w-BN in P63mc, [1-100]–[11-20] shear strain: +1.12% by PBEsol -> lowest zone-centre optic mode frequency (negative when imaginary) 467.3 cm⁻¹
ordered Ga0.75In0.25N in Cm by PBE -> lowest zone-centre optic mode frequency (negative when imaginary) 105.0 cm⁻¹
marcasite-type RuSb2 in Pnnm by PBE -> lowest zone-centre optic mode frequency (negative when imaginary) 86.43 cm⁻¹
L10 NiCo by CHGNet 0.3.0 (machine-learned potential) -> lowest zone-centre optic mode frequency (negative when imaginary) 156.4 cm⁻¹
CsAu3Se2 in P-3m1, (10-10) plane strained biaxially by -1.5% by MACE-MPA-0+D3(BJ) (machine-learned potential) -> lowest zone-centre optic mode frequency (negative when imaginary) 33.38 cm⁻¹
4H-Cu by PBE -> lowest zone-centre optic mode frequency (negative when imaginary) 74.68 cm⁻¹
SrMgS2 in R-3m by PET-MAD-S 1.6 (machine-learned potential) -> lowest zone-centre optic mode frequency (negative when imaginary) 136.5 cm⁻¹
CdPbSeTe in P3m1 by PET-OMAD-S (machine-learned potential) -> lowest zone-centre optic mode frequency (negative when imaginary) 18.42 cm⁻¹